| formula | system | theory | q_Bader of the reacting Cu atom at the TS [e] | q_Bader of the reacting Mo atom at the TS [e] | q_Bader of the reacting Cl atom at the TS [e] |
|---|---|---|---|---|---|
| bare Cu(111) facet | reaction MoO2Cl* → MoO2* + Cl* (further dissociation; following MoO2Cl2 → MoO2Cl* + Cl*; the grafted Mo is bonded to three Cu of the surface), cell cross-section 0.88 nm² parallel to the surface | r²SCAN+rVV10 | 0.07 | 1.74 | -0.55 |